First-principles data

| compound | space group | system | method | remark | result |
|---|---|---|---|---|---|
| tantalum (Ta) | Im3̄m, cubic | hafnium on a lattice site | LAK + defect scattering theory | - | residual resistivity in the dilute limit 1.08 μΩ cm per at.% |
| the reaction MoOCl* → MoO* + Cl* on Si-terminated tetragonal MoSi2(112) | - | - | optB88-vdW//rev-vdW-DF2 | this method puts whole depositions too far uphill | reaction energy (each species adsorbed separately) 0.14 eV |
| Ru2 cluster on defective freestanding 1L-MoS₂, with 1 of every 16 top-face S atoms missing | - | lowest form found, unreacted with the surface | PBEsol | the same calculation in r2SCAN+rVV10 missed its lab check; each separated part has a vacancy of its own; a cluster changed between flat and heaped in this method; the heaped form may be barely stable, or a saddle | binding energy per atom against isolated adatoms (positive if bound) -0.06 eV; energy to detach one atom as an isolated adatom -0.12 eV |
| short-circuited Mo(110)/Pca2_1-Hf₀.₅Zr₀.₅O₂(001)/Mo(110) heterostructure | - | 8 cation planes thick, ordered alloy, bcc Mo strained to fit the film, abrupt single-domain model, polarization counted from cubic fluorite, with 1 O removed for each outermost cation at its top interface, polarized away from the top interface | TASK on r2SCAN+rVV10 geometries | the same calculation in HSE06 missed its lab check | electron barrier (interface that the polarization points away from) 1.66 eV; electron barrier (interface that the polarization points toward) 1.86 eV; hole barrier (interface that the polarization points away from) 3.68 eV; hole barrier (interface that the polarization points toward) 3.48 eV |
| step from cyclo[CH(O)CHCHCHCH]* and O* (initial state) to cyclo[CCHCH(O)CHCH]* and OH* (final state) on the Mo(321) facet | - | - | optB88-vdW//rev-vdW-DF2 | not checked against measurements | reaction energy (each species adsorbed separately) 0.70 eV |
| amorphous indium-gallium oxide (3:1 In:Ga) | - | In atom (bonded to 6 O; to 5 O without the defect; 3.56 Å from the defect) at an O vacancy (charge +2; the missing O was bonded to 1 In and 2 Ga; nearest metals Ga at 2.0 Å, Ga at 2.1 Å, In at 2.2 Å, Ga at 3.2 Å and In at 3.2 Å) | LAK on r2SCAN geometries | such values missed their lab check, which had only other elements; a learned potential made the glass | quadrupole coupling C_Q of ¹¹⁵In 305 MHz |
| short-circuited CoAl(110)/HfO₂(001)/CoAl(110) capacitor with a ferroelectric Pca2_1 film | - | 8 cation planes thick, CsCl-type CoAl strained to fit the film, abrupt single-domain model, polarization counted from cubic fluorite | r2SCAN+rVV10 | not checked against measurements; the electrode is strained by up to 7.3% | out-of-plane zero-field polarization of the structure in the film's middle (counted from cubic fluorite) 64.6 μC/cm²; electric displacement field in the film's middle 67.0 μC/cm²; out-of-plane strain in the film's middle (relative to the bulk at the same in-plane lattice) -0.4 % |
| gas-phase reaction P(nPr)Cl2 → PCl2 + nPr | - | - | ωB97M(2)//PBE0-D3(BJ) | - | bond dissociation enthalpy at 298 K 295.9 kJ/mol |
| bixbyite In2O3 | Ia-3 | interstitial O, net spin 1 μB at charge -1 and 0 μB at charge -2 | HSE06 | one charge is never the lowest (negative U); such values missed their lab check | relaxation energy (charge -1, from the geometry of charge -2) 1.07 eV; Huang Rhys factor (charge -1, from the geometry of charge -2) 36; effective phonon energy (charge -1, along the -1/-2 configuration coordinate) 26 meV; relaxation energy (charge -2, from the geometry of charge -1) 1.49 eV; Huang Rhys factor (charge -2, from the geometry of charge -1) 44; effective phonon energy (charge -2, along the -1/-2 configuration coordinate) 31 meV |
| non-crystalline Al₂O₃ with 7.2 surface OH groups per square nanometer | - | reaction O-H* + GaCl3 → O-GaCl2* + HCl at a full inhibitor layer of (dimethylamino)trimethylsilane (bound by SiMe3(NMe2) + H* → SiC3H9* + C2H7N; 2.7 per nm²), 1.11 nm² cell, gas at 10 Pa | transition-state theory on r2SCAN+rVV10 | not checked against measurements; one patch of a glass that a learned potential made; the slab has a lower form; with estimated vibrations | Arrhenius activation energy of the reaction from the adsorbed state (250 °C) 1.19 eV; log10 of the prefactor of the reaction from the adsorbed state in s⁻¹ (250 °C) 13.1; log10 of the rate constant of the reaction from the adsorbed state in s⁻¹ (250 °C) 1.6; log10 of the reverse rate constant in s⁻¹ (250 °C) 10.7; log10 of the reaction probability per collision (250 °C) -3.4 |
| magnesium-doped Hf₀.₅Zr₀.₅O₂ in the polar Pca2_1 phase, Mg on 3.12% of cation sites with compensating V_O on 1.56% of O sites | - | clamped to the polar phase's (111) plane at +2% biaxial strain, in its own lowest orientation, one quasi-random Zr16Hf15MgO63 cell | r2SCAN+rVV10 | not checked against measurements | energy relative to the polar Pca21 film 0.0 meV per formula unit |
| Ca1 Cu2 Si2 | I4/mmm, tetragonal | (101) top surface, current in that plane and perpendicular to [010], single crystal with fully diffuse surfaces | r2SCAN + a Boltzmann size-effect model | not checked against measurements; its bulk resistivity comes from a calculation that missed its lab check | square-wire resistivity at 295 K (5 nm wide) 25.4 μΩ cm; square-wire resistivity at 295 K (10 nm wide) 16.4 μΩ cm; square-wire resistivity at 295 K (20 nm wide) 11.7 μΩ cm |